First-principles data

Mg3HgS4 [Cmmm] was studied in GW (G0W0@PBEsol), where its calculated band gap equals 1.0 eV. Within vdW-DF3-opt1, CsRbAl2S4 [C2] (uniaxially strained by -3% along [010], zero transverse strain) is found to have a calculated band gap of 3.3 eV. CsYSnCl6 [P312] (-1.5% biaxial strain in the (0001) plane) was studied in DD-RSH-CAM, where its calculated band gap equals 6.5 eV. Ca3SnTe4 [I-42m] was studied in r2SCAN, where its calculated band gap equals 1.4 eV.